According to LAK on r2SCAN geometries, an O atom (bonded to 1 Ga and 2 Zn; 2.84 Å from the defect) at interstitial H (charge +1; as a hydroxyl; nearest metals Zn at 2.3 Å, Ga at 2.3 Å, Zn at 2.4 Å, Ga at 2.6 Å and Ga at 2.6 Å) in amorphous Ga-Zn oxide (Ga:Zn = 1:1) (remark: such values missed their lab check; a learned potential made the glass) has a quadrupole coupling C_Q of ¹⁷O of 3.96 MHz.
According to r²SCAN, TaAl3 (I4/mmm) (D022 structure, in biaxial tension in (001), equal strains in the plane, free along its normal) has a distance between the Ta-Al neighbours that the load stretches most (at 0% biaxial strain) of 2.710 Å, a distance between the Ta-Al neighbours that the load stretches most (at 0.8% biaxial strain) of 2.732 Å, a distance between the Ta-Al neighbours that the load stretches most (at 2% biaxial strain) of 2.764 Å, a distance between the Ta-Al neighbours that the load stretches most (at 4% biaxial strain) of 2.819 Å, a distance between the Ta-Al neighbours that the load stretches most (at 6% biaxial strain) of 2.873 Å and a distance between the Ta-Al neighbours that the load stretches most (at 8% biaxial strain) of 2.927 Å.
At the transition-state theory on rev-vdW-DF2//r2SCAN+rVV10 level, the reaction Ge2H6(g) + H* → GeH3* + GeH4(g) (exchange with a surface group; the molecule's Ge atom gives one of its own H atoms to the leaving group, and takes the surface's) at a surface Sn atom next to Ge on hydrogen-passivated germanium (001) surface with 2×1 periodicity (2.56 nm² supercell) (remark: not checked against measurements; a lower path may exist) shows a log10 of the rate of crossing the barrier in s⁻¹ (from the gas at 1 Torr, per free site, 300 °C) of -7.0, a log10 of the rate of crossing the barrier in s⁻¹ (from the gas at 1 Torr, per free site, 400 °C) of -5.4, a log10 of the rate of crossing the barrier in s⁻¹ (from the gas at 1 Torr, per free site, 500 °C) of -4.3, a log10 of the rate constant of crossing the barrier in s⁻¹ (from the adsorbed state, 300 °C) of 1.8, a log10 of the rate constant of crossing the barrier in s⁻¹ (from the adsorbed state, 400 °C) of 3.6 and a log10 of the rate constant of crossing the barrier in s⁻¹ (from the adsorbed state, 500 °C) of 4.9.
At the r2SCAN+rVV10//rev-vdW-DF2 level, SiH3N(CH3)2 adsorbed on the Si-terminated (10-12) face of TaSi2 after preadsorption of 7.9 CH3O species per nm² (supercell area of 1.53 nm²) (remark: the same calculation in rev-vdW-DF2 missed its lab check on clean surfaces; the surface itself rearranges; the layer rearranges into a lower form than its reference; an adsorbed state may be short-lived; it may split as it lands; the layer has a lower arrangement that the search missed; the search may have missed a lower arrangement of the layer; may include a further rebuilding of the surface; it binds differently on the clean surface) shows a change in adsorption energy from the clean surface (positive if weaker) of 1.48 eV.